Simulation summary

- amorphous In-Ga-Zn-O (In:Ga:Zn = 1:3:6), O atom (bonded to 1 In, 1 Ga and 2 Zn; 3.32 Å from the defect) at an O vacancy holding two H (charge 0; as two H on metals; the missing O was bonded to 4 Zn; nearest metals Zn at 1.8 Å, Zn at 2.1 Å, Zn at 2.4 Å, Zn at 2.8 Å and Ga at 3.4 Å): DFT (r2SCAN) (remark: such values missed their lab check; a learned potential made the glass) ¹⁷O NMR quadrupolar coupling parameter C_Q -3.44 MHz, asymmetry parameter of the nuclear quadrupole interaction 0.64
- amorphous ternary oxide containing indium and zinc in a mole ratio of 1 to 2, O atom (bonded to 2 In and 2 Zn; 3.71 Å from the defect) at an O vacancy holding two H (charge +2; as one H on metal and a hydroxyl; the missing O was bonded to 2 In and 2 Zn; nearest metals Zn at 1.9 Å, In at 2.4 Å, Zn at 2.7 Å, In at 2.7 Å and Zn at 3.1 Å): HSE06 on r²SCAN geometries (remark: such values missed their lab check; a learned potential made the glass) ¹⁷O NMR quadrupolar coupling parameter C_Q 2.99 MHz
- a-Ga2O3, O atom (bonded to 3 Ga at 1.86 to 1.95 Å), undefected host, quenched structure no. 7: r²SCAN with semicore states (remark: such values missed their lab check; a learned potential made the glass) ¹⁷O NMR quadrupolar coupling parameter C_Q 5.08 MHz
- amorphous In-Ga oxide (In:Ga = 3:1), O atom (bonded to 2 In and 1 Ga; to 2 In and 2 Ga without the defect; 3.22 Å from the defect) at an O vacancy (charge +2; the missing O was bonded to 3 In; nearest metals In at 2.2 Å, In at 2.3 Å, In at 2.4 Å, Ga at 3.6 Å and Ga at 3.8 Å): DFT (r2SCAN) (remark: such values missed their lab check; a learned potential made the glass; includes a lasting rearrangement of the glass) ¹⁷O NMR quadrupolar coupling parameter C_Q 4.78 MHz, asymmetry parameter of the nuclear quadrupole interaction 0.41
- amorphous In-Ga-Zn oxide (In:Ga:Zn = 5:1:3), O atom (bonded to 2 In and 1 Ga at 1.87 to 2.11 Å), defect-free, quenched sample 5: LAK on r²SCAN geometries (remark: such values missed their lab check; a learned potential made the glass) ¹⁷O NMR quadrupolar coupling parameter C_Q 5.16 MHz
- amorphous In-Ga-Zn-O (In:Ga:Zn = 1:4:1), O atom (bonded to 2 Ga and 2 Zn; 3.03 Å from the defect) at an O vacancy (charge +2; the missing O was bonded to 2 Ga and 1 Zn; nearest metals Ga at 2.3 Å, Zn at 2.4 Å, Ga at 2.6 Å, Ga at 3.5 Å and Ga at 3.6 Å): HSE06 on r²SCAN geometries (remark: such values missed their lab check; a learned potential made the glass; the sign means little, as η is near 1) ¹⁷O NMR quadrupolar coupling parameter C_Q -2.59 MHz
- amorphous In-Ga-Zn-O (In:Ga:Zn = 2:3:1), O atom (bonded to 1 In and 2 Ga; 3.28 Å from the defect) at interstitial H (charge -1; as H on metal; nearest metals In at 1.8 Å, Ga at 1.9 Å, In at 2.5 Å, Zn at 2.6 Å and In at 3.2 Å): DFT (r2SCAN) (remark: such values missed their lab check; a learned potential made the glass; usually not the lowest form at this charge) ¹⁷O NMR quadrupolar coupling parameter C_Q 4.86 MHz, asymmetry parameter of the nuclear quadrupole interaction 0.25
- amorphous ternary oxide containing gallium and zinc in a mole ratio of 5 to 1, O atom (bonded to 3 Ga; 2.58 Å from the defect) at interstitial H (charge -1; as a hydroxyl; nearest metals Ga at 2.4 Å, Ga at 2.5 Å, Ga at 2.9 Å, Ga at 3.0 Å and Ga at 3.2 Å): HSE06 on r²SCAN geometries (remark: such values missed their lab check; a learned potential made the glass; metals trap two of the electrons; includes a lasting rearrangement of the glass) ¹⁷O NMR quadrupolar coupling parameter C_Q 3.39 MHz
- amorphous ternary oxide containing indium and zinc in a mole ratio of 1 to 5, O atom (bonded to 4 Zn; 3.17 Å from the defect) at an O vacancy holding one H (charge -1; as H on metal; the missing O was bonded to 4 Zn; nearest metals Zn at 1.7 Å, Zn at 1.8 Å, Zn at 1.9 Å, Zn at 2.1 Å and Zn at 3.2 Å): HSE06 on r²SCAN geometries (remark: such values missed their lab check; a learned potential made the glass; it may ionize in a larger cell; metals trap two of the electrons, and in HSE06 such forms are almost never as stable as charge +1; the sign means little, as η is near 1) ¹⁷O NMR quadrupolar coupling parameter C_Q -1.53 MHz
- amorphous In-Ga-Zn-O (In:Ga:Zn = 3:2:1), O atom (bonded to 3 In and 1 Ga at 1.91 to 2.45 Å), undefected host, quenched structure no. 7: LAK on r²SCAN geometries (remark: such values missed their lab check; a learned potential made the glass; the sign means little, as η is near 1) ¹⁷O NMR quadrupolar coupling parameter C_Q -3.78 MHz
- amorphous In-Ga-Zn-O (In:Ga:Zn = 1:3:2), O atom (bonded to 1 Ga and 2 Zn; 2.54 Å from the defect) at an O vacancy with one H 2.2 Å away (charge -1; as H on metal; the missing O was bonded to 3 Ga; the metals nearest to the vacant site are Ga at 1.6 Å, Ga at 1.6 Å, Ga at 2.5 Å, Ga at 3.2 Å and Ga at 3.3 Å): LAK on r²SCAN geometries (remark: such values missed their lab check; a learned potential made the glass; metals trap two of the electrons, and in HSE06 such forms are almost never as stable as charge +1; the sign means little, as η is near 1) ¹⁷O NMR quadrupolar coupling parameter C_Q 4.17 MHz
- amorphous In-Ga oxide (In:Ga = 2:1), O atom (bonded to 4 In at 2.08 to 2.25 Å), defect-free, quenched sample 4: LAK on r²SCAN geometries (remark: such values missed their lab check; a learned potential made the glass) ¹⁷O NMR quadrupolar coupling parameter C_Q -1.28 MHz
- amorphous In-Ga-Zn-O (In:Ga:Zn = 2:1:1), O atom (bonded to 3 In and 1 Ga at 1.88 to 2.23 Å), undefected host, quenched structure no. 8: r²SCAN with semicore states (remark: such values missed their lab check; a learned potential made the glass) ¹⁷O NMR quadrupolar coupling parameter C_Q 1.52 MHz
- amorphous ternary oxide containing indium and gallium in a mole ratio of 1 to 5, O atom (bonded to 1 In and 2 Ga; 2.30 Å from the defect) at interstitial H (charge -1; as a hydroxyl; nearest metals Ga at 2.6 Å, Ga at 2.6 Å, Ga at 2.8 Å, Ga at 2.8 Å and In at 3.0 Å): LAK on r²SCAN geometries (remark: such values missed their lab check; a learned potential made the glass; the structure isn't a minimum in HSE06; metals trap two of the electrons, and in HSE06 such forms are almost never as stable as charge +1; includes a lasting rearrangement of the glass) ¹⁷O NMR quadrupolar coupling parameter C_Q 5.55 MHz
- amorphous Ga-Zn oxide (Ga:Zn = 1:1), O atom (bonded to 2 Ga and 2 Zn; 3.71 Å from the defect) at an O vacancy holding two H (charge +2; as one H on metal and a hydroxyl; the missing O was bonded to 2 Ga and 1 Zn; nearest metals Zn at 1.7 Å, Ga at 1.8 Å, Ga at 3.0 Å, Ga at 3.1 Å and Ga at 3.6 Å): DFT (r2SCAN) (remark: such values missed their lab check; a learned potential made the glass; includes a lasting rearrangement of the glass) ¹⁷O NMR quadrupolar coupling parameter C_Q 2.84 MHz, asymmetry parameter of the nuclear quadrupole interaction 0.18
- amorphous In-Ga-Zn oxide (In:Ga:Zn = 2:1:3), O atom (bonded to 1 In, 2 Ga and 1 Zn; 3.51 Å from the defect) at interstitial H (charge +1; as a hydroxyl; nearest metals Zn at 2.3 Å, Ga at 2.5 Å, Ga at 2.6 Å, In at 2.6 Å and In at 2.9 Å): HSE06 on r²SCAN geometries (remark: such values missed their lab check; a learned potential made the glass) ¹⁷O NMR quadrupolar coupling parameter C_Q -1.91 MHz
- amorphous In-Zn oxide (In:Zn = 1:3), O atom (bonded to 1 In and 3 Zn at 1.95 to 2.11 Å), defect-free, quenched sample 7: r²SCAN with semicore states (remark: such values missed their lab check; a learned potential made the glass) ¹⁷O NMR quadrupolar coupling parameter C_Q -1.75 MHz
- amorphous ternary oxide containing gallium and zinc in a mole ratio of 2 to 1, O atom (neighbours Ga at 1.86 Å (which has 4 O), Ga at 1.89 Å (4 O), Ga at 2.00 Å (4 O); 2.58 Å from the defect) at an O vacancy holding one H (charge +1; as H on metal; the missing O was bonded to 2 Ga and 1 Zn; nearest metals Ga at 1.7 Å, Zn at 1.8 Å, Ga at 3.0 Å, Zn at 3.3 Å and Ga at 3.5 Å): DFT (r2SCAN) (remark: such values missed their lab check; a learned potential made the glass) ¹⁷O NMR quadrupolar coupling parameter C_Q 5.34 MHz, asymmetry parameter of the nuclear quadrupole interaction 0.12
- amorphous ternary oxide containing indium and gallium in a mole ratio of 1 to 2, O atom (bonded to 1 In and 2 Ga; 3.26 Å from the defect) at an O vacancy (charge 0; the missing O was bonded to 2 In and 1 Ga; nearest metals Ga at 1.6 Å, In at 1.7 Å, In at 2.7 Å, In at 2.9 Å and Ga at 3.4 Å): HSE06 on r²SCAN geometries (remark: such values missed their lab check; a learned potential made the glass) ¹⁷O NMR quadrupolar coupling parameter C_Q 6.32 MHz
- amorphous In-Ga-Zn-O (In:Ga:Zn = 5:1:6), O atom (bonded to 3 In and 1 Zn at 1.96 to 2.22 Å), undefected host, quenched structure no. 7: LAK on r²SCAN geometries (remark: such values missed their lab check; a learned potential made the glass) ¹⁷O NMR quadrupolar coupling parameter C_Q 3.27 MHz
- amorphous In-Ga-Zn-O (In:Ga:Zn = 10:1:1), O atom (bonded to 3 In at 2.07 to 2.12 Å) (the lower in coupling of 2 such), undefected host, quenched structure no. 6: r²SCAN with semicore states (remark: such values missed their lab check; a learned potential made the glass; the sign means little, as η is near 1) ¹⁷O NMR quadrupolar coupling parameter C_Q -4.91 MHz
- amorphous In-Ga-Zn-O (In:Ga:Zn = 1:2:1), O atom (bonded to 3 In and 1 Ga; 3.92 Å from the defect) at an O vacancy holding one H (charge -1; as H on metal; the missing O was bonded to 1 In, 1 Ga and 1 Zn; nearest metals In at 1.6 Å, Zn at 1.9 Å, Ga at 2.1 Å, Ga at 3.1 Å and Ga at 3.3 Å): HSE06 on r²SCAN geometries (remark: such values missed their lab check; a learned potential made the glass; it may ionize in a larger cell; metals trap two of the electrons, and in HSE06 such forms are almost never as stable as charge +1; includes a lasting rearrangement of the glass; the sign means little, as η is near 1) ¹⁷O NMR quadrupolar coupling parameter C_Q -2.96 MHz
- amorphous ternary oxide containing indium and zinc in a mole ratio of 1 to 1, O atom (bonded to 1 In and 3 Zn; 2.96 Å from the defect) at an O vacancy (charge 0; the missing O was bonded to 4 In; nearest metals In at 1.4 Å, In at 2.0 Å, In at 2.4 Å, In at 2.5 Å and Zn at 3.3 Å): LAK on r²SCAN geometries (remark: such values missed their lab check; a learned potential made the glass) ¹⁷O NMR quadrupolar coupling parameter C_Q -1.86 MHz
- amorphous In-Ga-Zn oxide (In:Ga:Zn = 2:1:2), O atom (bonded to 2 In, 1 Ga and 1 Zn; 3.63 Å from the defect) at interstitial H (charge -1; as a hydroxyl; nearest metals Zn at 2.4 Å, In at 2.5 Å, Zn at 2.6 Å, Zn at 3.0 Å and In at 3.0 Å): HSE06 on r²SCAN geometries (remark: such values missed their lab check; a learned potential made the glass; it may ionize in a larger cell; metals trap two of the electrons, and in HSE06 such forms are almost never as stable as charge +1; includes a lasting rearrangement of the glass) ¹⁷O NMR quadrupolar coupling parameter C_Q 2.67 MHz